Computed values

Formula & Symmetry & System & Method & Remark & Highest-frequency Γ mode without LO–TO splitting [1/cm] \\
\hline
Cu3 Nb1 & P4/mmm, no. 123 & - & PET-OMAD-S (machine-learned potential) & without LO-TO splitting & 239 \\
N2 Ta1 Ti1 & P31m, no. 157 & - & GGA-PBEsol & without LO-TO splitting & 709 \\
ordered Cd$_{0.5}$Zn$_{0.5}$Te & Pmm2, no. 25 & (001) in-plane biaxial strain of -1% & GGA-PBEsol & without LO-TO splitting & 192 \\
Bi1 Na2 O6 Ta1 & R3, no. 146 & at 2 gigapascals & r²SCAN & without LO-TO splitting & 840 \\
As1 B4 P2 Sb1 & P-4m2, no. 115 & - & PET-OMat-S (machine-learned potential) & without LO-TO splitting & 729 \\
Ge1 N2 Ti3 & P6$_3$/mmc, no. 194 & - & PET-MAD-S 1.6 (machine-learned potential) & without LO-TO splitting & 556 \\
Ru2O3 & C2/c & - & GGA-PBEsol & without LO-TO splitting & 637 \\
Ge1 Mg1 O6 Sc2 & P-3m1, no. 164 & (0001) in-plane biaxial strain of +0.8% & LDA+SOC & without LO-TO splitting & 802 \\
Al1 Si1 Te3 & P-31m, no. 162 & - & r²SCAN+rVV10 & without LO-TO splitting & 508 \\
F5 Mo1 Na2 O1 & I4mm, no. 107 & - & BEEF-vdW & without LO-TO splitting & 924 \\
Al1 In1 S1 Te1 & Pm, no. 6 & (001) in-plane biaxial strain of -0.5% & GGA-PBEsol & without LO-TO splitting & 414 \\
Cs2 Mg2 S4 Sr1 & C2/m, no. 12 & (001) in-plane biaxial strain of -1.6% & HSE & without LO-TO splitting & 397 \\